Computed values

When the interface of NaSbO₃ with AgNbO₃ grown on SrTiO₃(001) is calculated with a dielectric-dependent hybrid+SOC, the valence band step from AgNbO₃ to NaSbO₃ is -1.57 eV, the theoretical band gap Eg of NaSbO₃ is 3.31 eV and the theoretical band gap Eg of AgNbO₃ is 2.18 eV.

When Fm-3m SrF2(111) on Cmcm MgTi2O5(001) is calculated with r²SCAN+rVV10, the interfacial work of separation is 1.04 J m⁻², the minimum distance across the interface d_min is 1.93 Å and the interface dipole is -0.884 eV.

We ran r²SCAN+rVV10 with HSE06 band edges on the NaI(100) [Fm3̄m]/GeSe(100) [Pnma] interface and found that its valence band step from GeSe to NaI is -1.32 eV and its conduction band step from GeSe to NaI is 1.82 eV.

We ran r²SCAN+rVV10 on I4/mmm TiH2(101) on P63mc AlN(0001)A, fit 2 (remark: this method failed a lab check: work of separation) and found that its interfacial work of separation is 2.58 J m⁻².

When I41/a CaMoO4(001) on Pnna GeAsSe(001) is calculated with r²SCAN+rVV10 with HSE06 band edges, the valence band step from GeAsSe to CaMoO₄ is -2.25 eV and the conduction band step from GeAsSe to CaMoO₄ is 0.295 eV.

We ran r²SCAN+rVV10 on TiAl(101) deposited on Al₂O₃(112̄0) (corundum structure) (remark: this method failed a lab check: a work of adhesion's change between two substrates) and found that its interfacial work of separation is 1.74 J m⁻², its adhesion work (no more than twice the surface energy of the metal) is 1.74 J m⁻² and its equilibrium wetting angle θeq is 98.5 °.

When bilayer VF4 is calculated with r²SCAN+rVV10, the work of adhesion is 0.246 J m⁻², the interlayer shear stiffness is 38.2 GPa/nm and the gap between the layers' outermost nuclei is 1.41 Å.

When MgAl₂O₄(110) [Fd3̄m] on top of BaZrO₃(110) [Pm3̄m], coincidence cell 2 is calculated with r²SCAN+rVV10, the interfacial work of separation is 2.81 J m⁻², the minimum distance across the interface d_min is 1.83 Å and the interface dipole is 0.914 eV.